According to PBE, Ca2Pb3SnSb2 [P-4m2] (remark: doubtful: the cell and its end members may not have kept one structure) has a formation energy referenced to the P-4m2 phases of Ca2Pb3Sn3 and Ca2Pb3Sb3 of -3.707 meV atom⁻¹.